Calculations on a 4 ML thick MoS2 film stacked as AbA-CaC-AcA-CbC (anion positions in capital letters, lowest atomic plane first) with r²SCAN+rVV10 (remark: not checked against measurements) yield a mean on-site electrostatic potential of layer 2 with respect to that of layer 1 (layers labeled from the bottom) of 61.6 mV, an interlayer electron transfer from layer 1 up to layer 2 of -1.78 ×10¹² cm⁻², a mean on-site electrostatic potential of layer 3 with respect to that of layer 2 (layers labeled from the bottom) of 0.0 mV, an interlayer electron transfer from layer 2 up to layer 3 of 0.00 ×10¹² cm⁻², a mean on-site electrostatic potential of layer 4 with respect to that of layer 3 (layers labeled from the bottom) of -61.6 mV and an interlayer electron transfer from layer 3 up to layer 4 of 1.78 ×10¹² cm⁻².

With optB86b-vdW, we obtain for a 5-layer stack of WSe2 in AbA BcB CaC AcA CbC stacking (sites lettered from the bottom, anions in capitals) (remark: not checked against measurements) a mean on-site electrostatic potential of layer 2 with respect to that of layer 1 (layers labeled from the bottom) of -41.1 mV, a mean on-site electrostatic potential of layer 3 with respect to that of layer 2 (layers labeled from the bottom) of -50.0 mV, a mean on-site electrostatic potential of layer 4 with respect to that of layer 3 (layers labeled from the bottom) of -1.7 mV and a mean on-site electrostatic potential of layer 5 with respect to that of layer 4 (layers labeled from the bottom) of -57.7 mV.

With optB86b-vdW, we obtain for 4L WS2 (AbA BaB AcA CaC) (anion positions in capital letters, lowest atomic plane first) (remark: not checked against measurements) a mean on-site electrostatic potential of layer 2 with respect to that of layer 1 (layers labeled from the bottom) of 7.4 mV, a mean on-site electrostatic potential of layer 3 with respect to that of layer 2 (layers labeled from the bottom) of -57.4 mV and a mean on-site electrostatic potential of layer 4 with respect to that of layer 3 (layers labeled from the bottom) of -7.9 mV.

Calculations on a 4-layer stack of BN in Ab Bc Cb Ac stacking (anion positions in capital letters, lowest atomic plane first) with HSE06 on r²SCAN+rVV10 geometries (remark: not checked against measurements) yield a mean on-site electrostatic potential of layer 2 with respect to that of layer 1 (layers labeled from the bottom) of 132.8 mV, a mean on-site electrostatic potential of layer 3 with respect to that of layer 2 (layers labeled from the bottom) of 0.0 mV and a mean on-site electrostatic potential of layer 4 with respect to that of layer 3 (layers labeled from the bottom) of -132.8 mV.